DFT results

When an F atom (bonded to B) of intact adsorbed BF3 on β-Si$_{3}$N$_{4}$(0001) slab terminated by 6.0 OH and 6.0 NH per square nanometer of surface (coverage 0.67 per nm²) is calculated with r2SCAN+rVV10 (remark: the surface is metastable, as it has a lower form; a bond of the surface opens), the fluorine–boron bond length is 1.36 Å and the height h above the top non-H atom of the adsorbate-free slab is 2.2 Å.